Computed values

Within mBEEF, Ti3Ir2Zn3 [P-62m] is found to have an electronic density of states near the Fermi level (within about 0.4 eV) of 0.607 states/eV per atom.

Neutral rhodium on the niobium site (8-fold site) in tetragonal intermetallic Nb6WRh [I4/mmm] (supercell of 32 atoms) was studied in DFT-PBEsol, where its electronic density of states near the Fermi level (within about 0.4 eV) equals 0.806 states/eV per atom.

The neutral hafnium vacancy in orthorhombic ordered Hf0.5Ti0.5NiSi [Pmn21] (supercell of 24 atoms) was studied in DFT-PBEsol, where its electronic density of states near the Fermi level (within about 0.4 eV) equals 0.677 states/eV per atom.

Pd3Bi2S2 [I213] was studied in HISS, where its electronic density of states near the Fermi level (within about 0.4 eV) equals 0.188 states/eV per atom.

Within GAM, cubic intermetallic Nb3Au [Pm-3n] is found to have an electronic density of states near the Fermi level (within about 0.4 eV) of 1.218 states/eV per atom.

Within r²SCAN-L, tetragonal strontium copper arsenide SrCu4As2 [P42/mnm] is found to have an electronic density of states near the Fermi level (within about 0.4 eV) of 0.239 states/eV per atom.

Within DFT (r2SCAN), the neutral scandium vacancy in rhombohedral scandium zirconium nitride Sc3Zr5N8 [R-3m] (supercell of 32 atoms) is found to have an electronic density of states near the Fermi level (within about 0.4 eV) of 0.214 states/eV per atom.

Within hybrid DFT (HSE06), tetragonal intermetallic Pt2Pd9Ag [P4/mmm] is found to have an electronic density of states near the Fermi level (within about 0.4 eV) of 1.056 states/eV per atom.

Within r²SCAN+D3(BJ), substitutional lithium on the cadmium site in tetragonal intermetallic BaPt2Cd4 [P42/mnm] (1/16 substitution) is found to have an electronic density of states near the Fermi level (within about 0.4 eV) of 0.353 states/eV per atom.

Within DFT (r2SCAN), neutral phosphorus on the nitrogen site (site 1 of 2) in tetragonal Al5N4P [I-4m2] (supercell of 50 atoms) is found to have an electronic density of states near the Fermi level (within about 0.4 eV) of 0.035 states/eV per atom.

A neutral Pt vacancy in FePtPd2 [P4/mmm] (32-atom cell) was studied in DFT-PBEsol, where its electronic density of states near the Fermi level (within about 0.4 eV) equals 1.007 states/eV per atom, its spin polarisation near the Fermi level equals -43.93 %, its M_tot per cell equals 34.09 μ_B and its maximum local spin moment equals 3.317 μ_B.

Within hybrid DFT (HSE06), neutral calcium on the strontium site in orthorhombic strontium calcium gold silicide SrCaAuSi3 [Fmmm] (supercell of 24 atoms) is found to have an electronic density of states near the Fermi level (within about 0.4 eV) of 0.144 states/eV per atom.

Within DFT (LDA), In substituting for Ge in ScZn2Ge [P4/mmm] (1 in 8) is found to have an electronic density of states near the Fermi level (within about 0.4 eV) of 0.319 states/eV per atom.

Ti3MoZn2 [Cmmm] was studied in r²SCAN+SOC, where its electronic density of states near the Fermi level (within about 0.4 eV) equals 0.826 states/eV per atom.

orthorhombic ordered BaIn0.5Ga1.5 [Fmmm] was studied in DFT (LDA), where its electronic density of states near the Fermi level (within about 0.4 eV) equals 0.650 states/eV per atom.

Within hybrid DFT (HSE06), substitutional copper on the cobalt site in orthorhombic yttrium cobalt aluminum carbide YCo2AlC [Cmcm] (1/12 substitution) is found to have an electronic density of states near the Fermi level (within about 0.4 eV) of 0.319 states/eV per atom.